{"compound": "amorphous InGaZnO4 of low density (5.53 g/cm³)", "system": "O atom (neighbours Ga at 1.94 Å (which has 4 O), Zn at 2.04 Å (4 O), In at 2.26 Å (4 O), In at 2.32 Å (6 O); 2.91 Å from the defect) at an O vacancy holding one H (charge +1; as H on metal; the missing O was bonded to 2 In and 1 Zn; nearest metals In at 1.9 Å, In at 2.0 Å, In at 3.2 Å, Zn at 3.4 Å and In at 3.4 Å)", "method": "LAK on r²SCAN geometries", "remark": "such values missed their lab check; a learned potential made the glass; includes a lasting rearrangement of the glass; the sign means little, as η is near 1", "oxygen-17 quadrupolar coupling C_Q [MHz]": -3.17, "EFG asymmetry parameter η": 0.99}
{"compound": "amorphous In-Ga-O with In:Ga = 3:1", "system": "O atom (bonded to 3 In at 2.07 to 2.13 Å), defect-free, melt-quenched sample 2", "method": "r²SCAN with semicore states", "remark": "such values missed their lab check; a learned potential made the glass", "oxygen-17 quadrupolar coupling C_Q [MHz]": 5.96}
{"compound": "amorphous Ga-Zn-O with Ga:Zn = 5:1", "system": "O atom (neighbours Ga at 1.76 Å (which has 3 O), Ga at 1.79 Å (4 O); 2.21 Å from the defect) at an O vacancy holding one H (charge +1; as H on metal; the missing O was bonded to 3 Ga; nearest metals Ga at 1.7 Å, Ga at 1.8 Å, Ga at 2.2 Å, Ga at 3.5 Å and Ga at 3.5 Å)", "method": "HSE06 on r²SCAN geometries", "remark": "such values missed their lab check; a learned potential made the glass; the sign means little, as η is near 1", "oxygen-17 quadrupolar coupling C_Q [MHz]": -5.38, "EFG asymmetry parameter η": 0.95}
{"compound": "amorphous In-Ga-Zn oxide (In:Ga:Zn = 2:1:1)", "system": "O atom (bonded to 2 In and 1 Zn; 2.62 Å from the defect) at interstitial H (charge -1; as H on metal; nearest metals Ga at 1.8 Å, In at 2.1 Å, Zn at 2.6 Å, Zn at 2.7 Å and In at 3.0 Å)", "method": "HSE06 on r²SCAN geometries", "remark": "such values missed their lab check; a learned potential made the glass; usually not the lowest form at this charge", "oxygen-17 quadrupolar coupling C_Q [MHz]": 6.38}